Computed values

SevenNet-0 (machine-learned potential) gives C incorporated on the N sublattice in rhombohedral Y2NO (R-3m) (1-in-7 replacement) a substitution energy of 1.81 eV.
PBEsol gives Ca incorporated on the Ba sublattice in laurionite-type BaHOI (1-in-8 replacement) a calculated widest gap near the Fermi level of 3.922 eV and a calculated gap between filled and empty levels of 3.922 eV.
HSE06 predicts that Sn incorporated on the Pb sublattice (site 2 of 4) in rhombohedral Mg3Pb4S3Se4 (R3m) (8.33% Sn substitution) has a lattice constant a of 4.048 Å, a lattice constant c of 71.37 Å, a mean distance from the doped site to its 6 nearest neighbours of 2.993 Å and a change in volume per atom of -0.252 %.
r2SCAN predicts that a neutral Hf-on-V antisite in Hf5VC2N4 (P3m1) (48-atom cell) has a mean outward shift of the defect site's first shell of neighbours of 0.051 Å.
LDA gives Cl incorporated on the Se sublattice (5-fold site) in triclinic RbSnSe2S (P-1) (1-in-12 replacement) (remark: doubtful: it includes the strain energy of another functional's geometry) a substitution energy of -0.47 eV.
LDA gives monoclinic KRbSn2SO2 (C2/m) (remark: doubtful: it includes the strain energy of another functional's geometry) an energy of mixing from KRbSn2O3 and KRbSn2S3 in the R-3m structure of 13.79 meV/atom.
r2SCAN+SOC predicts that a neutral La-on-Mg antisite defect in tetragonal MgLaPtGe2 (I-4m2) (relative to the pure elements, supercell of 25 atoms) has a formation energy of 1.16 eV.
HSE06 predicts that C substituting for B (next to 4 As) in B4PAs2Sb (R3m) (1 in 16) has a calculated gap between filled and empty levels of 0.000 eV.
SevenNet-0 (machine-learned potential) predicts that a neutral vacant F site in rhombohedral CdRhF6 (R-3) (relative to the pure elements, supercell of 32 atoms) has a formation energy of 2.38 eV.
r2SCAN gives Mn incorporated on the Sn sublattice in 2H-tin disulfide (1-in-9 replacement) a net spin moment of the cell of 3 μB and a largest spin moment on one atom of 3.213 μB.
PBEsol predicts that Cd incorporated on the Y sublattice (site 2 of 2) in tetragonal YSi3 (I4/mmm) (1-in-8 replacement) (remark: doubtful) has a substitution energy of 3.28 eV.
PBEsol gives K substituting for Ra in Ra2ZrSnO6 (Fm-3m) (1 in 8) a substitution energy of 4.07 eV.